Calculated properties

Formula & Space group & System & Theory & Remark & Surface energy [J/m^2] \\
\hline
arsenopyrite-type RhSb$_{2}$ (001) & - & 6.0 Å film & PBEsol & - & 0.75 \\
AlPd$_{2}$ScSr (100) & I$\bar{4}$m2 & 8.5 Å film & HSE12s+SOC & doubtful: it includes the strain energy of another functional's geometry & 1.02 \\
Pt$_{2}$RuSc$_{3}$ (10$\bar{1}$0) & P$\bar{3}$m1 & 15.8 Å film & r2SCAN+SOC & doubtful: it includes the strain energy of another functional's geometry & 1.69 \\
V$_{2}$La$_{3}$N$_{6}$ (101) & I4/mmm & 11.4 Å film & PBEsol & - & 1.32 \\
Al$_{4}$GaAsSb$_{4}$ (010) & Imm2 & 10.7 Å film & PBEsol & - & 0.66 \\
InAu$_{4}$Si (100) & P$\bar{1}$ & 8.9 Å film & LDA & doubtful: it includes the strain energy of another functional's geometry & 1.09 \\
SnAuNiSb (11$\bar{2}$0) & P3m1 & 8.2 Å film & MACE-MPA-0 (machine-learned potential) & - & 0.66 \\
AlNiIrZr (110) & F$\bar{4}$3m & 6.6 Å film & BEEF-vdW & doubtful: it includes the strain energy of another functional's geometry & 1.68 \\
TaZrC$_{2}$ (010) & Pmmn & 6.8 Å film & optB88-vdW & doubtful: it includes the strain energy of another functional's geometry & 1.77 \\
MoW$_{5}$V$_{6}$ (001) & Immm & 19.3 Å film & r2SCAN+SOC & doubtful: it includes the strain energy of another functional's geometry & 3.14 \\
Cu$_{2}$EuSi$_{2}$ (100) & I4/mmm & 4.0 Å film & PET-OMat-S (machine-learned potential) & - & 1.19 \\
ε-SnCu$_{3}$ (001) & Pmmn & 4.8 Å film & PBEsol & - & 0.92 \\
MoVTi$_{2}$C$_{4}$ (11$\bar{2}$0) & R3m & 6.0 Å film & MACE-MPA-0 (machine-learned potential) & - & 2.72 \\
Au$_{4}$SrBa (100) & Immm & 7.1 Å film & r2SCAN+SOC & doubtful: it includes the strain energy of another functional's geometry & 0.79 \\
CsCl-type LaAg & Pm-3m & (110) surface, 8.0 Å film & r2SCAN & - & 0.83 \\
B2 PtSc (110) & Pm$\bar{3}$m & 9.2 Å film & rev-vdW-DF2 & doubtful: it includes the strain energy of another functional's geometry & 1.38 \\